We ran SevenNet-0 (machine-learned potential) on the (11-20) surface of GeHfO3 (R3m) (11.5 Å film) and found that its surface energy is 0.54 J/m².
When RhLiRbF<sub>6</sub> (P312, #149) is calculated with r²SCAN+rVV10 (remark: doubtful), the hole mass (harmonic mean over directions) is 7.101 m_e.
When Mo<sub>9</sub>Ta<sub>3</sub>W<sub>4</sub> (Pm-3m, #221) is calculated with r²SCAN, the density is 13.80 g/cm³, the mean distance to the nearest neighbour is 2.748 Å, the lattice constant a is 6.364 Å, the mean distance from Mo to its 8 nearest neighbours is 2.754 Å and the mean distance from Ta to its 8 nearest neighbours is 2.761 Å.
We ran HSE on Ir<sub>Si</sub><sup>×</sup> in NiIr<sub>3</sub>Si<sub>2</sub> (P-4m2, #115) (24-atom host supercell, chemical potentials taken from the elemental phases) (remark: doubtful: it includes the strain energy of another functional's geometry) and found that its formation energy is 4.04 eV.